1. cubic IrBe4Al (F-43m): DFT-r2SCAN formation energy from the elements -0.63 eV per atom
2. trigonal SrLa2Al3O9 (P-3m1), (10-10)-oriented surface: DFT-r2SCAN work function φ 6.42 eV
3. K6TaNb5O18 (Pm): DFT-r2SCAN mean atomic volume 13.0 A^3/atom
4. cubic Ni10Pd6B (Im-3m): DFT-r2SCAN mean atomic volume 12.2 A^3/atom